First-principles data

Compound, Symmetry, System, expt., Method, Result
wurtzite AlN, P63mc, +1.2% uniaxial strain along [0001], "unstrained AlN (hexagonal, P63mc): band gap 6.0 eV", GW (G0W0 from PBE), calculated direct band gap 5.654 eV
Al2PAs, "Cm, no. 8", -, -, GFN1-xTB (tight binding), lowest zone-center optical phonon frequency (negative if imaginary) 58.04 cm⁻¹
WSSe, -, isolated sheet, -, DFT (PBE), lowest zone-center optical phonon frequency (negative if imaginary) 197.9 cm⁻¹
GeHfO4, "F-43m, no. 216", -, -, PBE0, calculated direct band gap 6.878 eV